Calculated properties

monoclinic HfSTe (space group P2/m) / r2SCAN+D3(BJ) / formation energy from the elements: -1.42 eV/atom
orthorhombic Ga₃PAsSb (space group Cmc2₁) / r2SCAN+SOC (remark: doubtful: it includes the strain energy of another functional's geometry) / formation energy from the elements: -0.36 eV/atom
rhombohedral TlLaIn₂Cl₆ (space group R3) / r²SCAN (remark: doubtful: it relaxed to a cell whose proportions differ from the given one's by over 8%) / formation energy from the elements: -1.68 eV/atom
Cr2Co3Ni3 (space group Fmmm) / r²SCAN (remark: doubtful) / formation energy from the elements: 0.16 eV/atom
orthorhombic Mg₂SbAs₃ (space group Cmc2₁) / PBEsol / formation energy from the elements: -0.18 eV/atom
orthorhombic LaThPt₄Si₄ (space group Cmmm) / MS0 (remark: doubtful: it relaxed to a cell whose proportions differ from the given one's by over 8%) / formation energy from the elements: -0.98 eV/atom
monoclinic CaYCuTe₃ (space group P2₁/m) / r2SCAN+rVV10+SOC (remark: doubtful: it includes the strain energy of another functional's geometry) / formation energy from the elements: -1.34 eV/atom
Cr3Si-type Nb₃Pt / r2SCAN-L / formation energy from the elements: -0.39 eV/atom